DFT results

| Compound | Case | Functional | Remark | Surface energy (mean of both faces, relative to the crystal and free NH3 and H2O at 0 K) [J/m2] | Energy relative to the bulk monoclinic (P21/c) phase and free NH3 and H2O at 0 K [meV per cation] | Energy change from the bare film (per O replaced by NH, taking up NH3 and giving off H2O, negative if favorable) [eV] |
|---|---|---|---|---|---|---|
| slab model of the monoclinic ZrO2 (010) surface (P21/c, free-standing, 6 cation layers) | with 2 × (O replaced by NH) on each face per 27 Å² cell | one-shot HSE06 on r2SCAN+rVV10 orbitals and geometries | not checked against measurements | 2.5 | 700.4 | 1.018 |